DFT (r2SCAN) predicts that Rh₂MoO₆ in P4₂/mnm has an absorption cross section per unit volume of a small sphere in water from 400 to 700 nm of 18 μm²/μm³ and an absorption cross section per unit volume of a small sphere in water from 700 to 1350 nm of 2.6 μm²/μm³.